Au2Cr (space group P63/mmc) | DFT-LDA (remark: not the ground state; doubtful) | volume 14.9 Å³ per atom
Al2NiMo (space group P4/mmm) | MS2 | formation energy -0.35 eV per atom